Calculated properties

Within PBE, TiTaSi2 (100) (space group Immm) (7.1 Å slab) is found to have a specific surface energy of 1.98 J/m². Within PBEsol, rocksalt aluminum nitride (001) (16.2 Å slab) is found to have a CBM depth below vacuum of 1.38 eV. In experiments on AlN (phase not stated), the electron affinity is 1.9 eV (clean surface, approximate).